DFT results

[GGA-PBE] Cs4SrSb2 (I-42d): volumetric mass density = 3.36 g/cm3, energy relative to the most stable decomposition products = 58 meV atom⁻¹, cohesive energy Ec = 1.91 eV/atom, total density of states (TDOS) at EF = 0.10 per eV per atom
[r²SCAN] Eu2MgHfO6 (R3): site magnetic moment (max.) = 6.01 μB
[r2SCAN+D4] Bi2Ge2Te5 (P3m1): E_exf = 16.1 meV Å⁻²
[GGA-PBE] LiBaSrAlO4 (Cmc21): magnetic moment = 0.00 Bohr magnetons per atom
[r²SCAN] Na2TcF6 (P4_2/mnm): site magnetic moment (max.) = 1.74 μB, saturation magnetization = 0.28 T, energy gain of the FM state over the most stable alternative spin configuration = 0.0 meV per magnetic atom
[r2SCAN+U] LiCoNbVO6 (P1): cell volume per atom = 10.3 Å³ per atom
[r2SCAN+rVV10] anti-CdCl2-type diyttrium carbide: enthalpy of formation = -0.43 eV/atom
[r2SCAN+rVV10] Na2Mn5As4 (I-42m): enthalpy of formation = -0.47 eV/atom